rocksalt ZrN (space group Fm-3m, no. 225) was studied in r²SCAN (remark: doubtful: it includes the strain energy of another functional's geometry), where its formation enthalpy equals -2.0 eV per atom. Experiment gives it a formation enthalpy of -366 kJ/mol (cubic). HfSbCl (space group P3m1, no. 156) was studied in rSCAN (remark: doubtful: it includes the strain energy of another functional's geometry), where its formation enthalpy equals -0.9 eV per atom. RhCuAl4 (space group I422) was studied in LDA (remark: doubtful: it includes the strain energy of another functional's geometry), where its formation enthalpy equals -0.4 eV per atom. Within r²SCAN+D3(BJ), Cd2Sn2AsP3 (space group C2) (remark: doubtful: it includes the strain energy of another functional's geometry) is found to have a formation enthalpy of -0.2 eV per atom. Sn4SiC4Ge (space group I-4, no. 82) was studied in PET-OMat-S+D3(BJ) (machine-learned potential), where its formation enthalpy equals 0.6 eV per atom. Within PET-OMat-S (machine-learned potential), Cd2ZnSeTe2 (space group P3m1, no. 156) is found to have a formation enthalpy of -0.5 eV per atom. AgCu2Sn2 (space group C2/m, no. 12) was studied in PBEsol, where its formation enthalpy equals 0.1 eV per atom. Within PBE, Co2ZnGe (space group Fm-3m) (remark: doubtful: it includes the strain energy of another functional's geometry) is found to have a formation enthalpy of -0.1 eV per atom. Within optB88-vdW, ZrO2 (space group Pca21) (remark: doubtful: it includes the strain energy of another functional's geometry) is found to have a formation enthalpy of -3.8 eV per atom. Experiment gives ZrO2 (phase not stated) a formation enthalpy of -1101 kJ/mol (298 K). Within PBEsol, TiNiAl4 (space group Amm2, no. 38) is found to have a formation enthalpy of -0.4 eV per atom. Within PBEsol, AlVC2 (space group R3m, no. 160) is found to have a formation enthalpy of 0.2 eV per atom. RhCo3Ni (space group Imm2, no. 44) was studied in PBE (remark: doubtful: it includes the strain energy of another functional's geometry), where its formation enthalpy equals 0.1 eV per atom. PtSeTe (space group P3m1) was studied in PET-MAD-S 1.6 (machine-learned potential) (remark: doubtful: it relaxed to a cell whose proportions differ from the given one's by over 8%), where its formation enthalpy equals -0.4 eV per atom. ordered Hf0.5Zr0.5O2 (space group P21, no. 4) was studied in MACE-MPA-0 (machine-learned potential), where its formation enthalpy equals -3.6 eV per atom. Within PBEsol, CdPt3 (space group Pm-3m) is found to have a formation enthalpy of -0.2 eV per atom. Within PBEsol, Nb2AsP (space group Imm2) is found to have a formation enthalpy of -0.9 eV per atom. Tl3VS4 (space group I-43m) was studied in LDA (remark: doubtful: it includes the strain energy of another functional's geometry), where its formation enthalpy equals -0.6 eV per atom. LiTiO2 (space group P4/mmm) was studied in PBEsol, where its formation enthalpy equals -2.8 eV per atom. Within rev-vdW-DF2, GeC (space group P-6m2, no. 187) is found to have a formation enthalpy of 0.8 eV per atom. A two-dimensional structure of MoPtS3Se (space group Pm, no. 6) (1-layer-thick film) was studied in r²SCAN+rVV10 (remark: doubtful: it includes the strain energy of another functional's geometry), where its formation enthalpy equals -0.4 eV per atom. Within PBEsol, antifluorite Mg2Ge (space group Fm-3m, no. 225) is found to have a formation enthalpy of -0.3 eV per atom. Experiment gives Mg2Ge (Fm-3m) a formation enthalpy of -115 kJ/mol (CaF2 type (C1), 298 K). Within r²SCAN+rVV10, La10Sn6ICl (space group P-31m) (remark: doubtful: it includes the strain energy of another functional's geometry) is found to have a formation enthalpy of -1.2 eV per atom. Within PBEsol, ZnNi3O4 (space group Pm-3m, no. 221) (remark: not the ground state) is found to have a formation enthalpy of -0.7 eV per atom. Within rSCAN, PbTi3 (space group P63/mmc, no. 194) (remark: doubtful: it includes the strain energy of another functional's geometry) is found to have a formation enthalpy of -0.1 eV per atom.